Calculated properties

Sr2Pd4BiAs3 (space group P-4m2) was studied in DFT (r2SCAN), where its n(As 4s) per atom summed over filled states equals 1.7, its As 4s-band center vs. EF (occupied states) equals -11.25 eV, its n(As 4p) per atom summed over filled states equals 3.9 and its As 4p-band center vs. EF (occupied states) equals -3.43 eV.
SbSiTe₃ (space group R3̄, rhombohedral) was studied in r2SCAN+rVV10, where its n(Te 5p) per atom summed over filled states equals 4.2 and its occupied Te 5p band centre relative to the VBM equals -2.90 eV.
Pd₂ZnSi₂ (space group C2/m, monoclinic) was studied in DFT (r2SCAN), where its n(Pd 4d) per atom summed over filled states equals 9.3, its Pd 4d-band center vs. EF (occupied states) equals -4.06 eV, its n(Zn 3d) per atom summed over filled states equals 10, its Zn 3d-band center vs. EF (occupied states) equals -7.50 eV, its n(Si 3p) per atom summed over filled states equals 2.9 and its Si 3p-band center vs. EF (occupied states) equals -4.04 eV.
LaInGa (space group P3m1, trigonal) was studied in DFT (r2SCAN), where its n(In 5p) per atom summed over filled states equals 2.1, its In 5p-band center vs. EF (occupied states) equals -2.23 eV, its n(Ga 4s) per atom summed over filled states equals 1.1, its Ga 4s-band center vs. EF (occupied states) equals -6.46 eV, its n(Ga 4p) per atom summed over filled states equals 2.2 and its Ga 4p-band center vs. EF (occupied states) equals -2.13 eV.